| Crystal | System | Method | Remark | Result |
|---|---|---|---|---|
| amorphous-phase Ga<sub>2</sub>O<sub>3</sub> | one Kr atom, at one cell's lowest site, centred 1.38 Å from the nearest atom of the undisturbed glass, closest contact Kr to O 2.78 Å | rev-vdW-DF2 on r2SCAN+rVV10 geometries | not checked against measurements; a learned potential made the glass; bonds of the glass change | incorporation energy relative to the isolated gas species (negative if bound) 1.08 eV |
| Mn interstitial in hydrogenated amorphous silicon carbonitride (a-SiCN:H, 39 at.% H) | charge +2, Fermi level at mid-gap, mean over cells' lowest sites | r2SCAN+rVV10 on r2SCAN geometries | not checked against measurements; the glass is a bond-switching model; the glass settled further in some cells | solution energy referenced to bulk Mn 2.76 eV; solution energy relative to a free Mn atom -0.70 eV |